Cs3VO4 (space group Imm2, #44)
functional: r²SCAN
conduction-band effective mass: 0.77 m₀

GeH3Cl (space group Cmc2_1, #36), at 4 GPa
functional: GLLB-SC
conduction-band effective mass: 0.54 m₀

ScInS2 (space group P6_3/mmc, #194)
functional: LDA
conduction-band effective mass: 0.41 m₀

KNaSr2Cl6 (space group R3, #146), uniaxially strained by +2.25% along [11-20]
functional: PBEsol
conduction-band effective mass: 0.43 m₀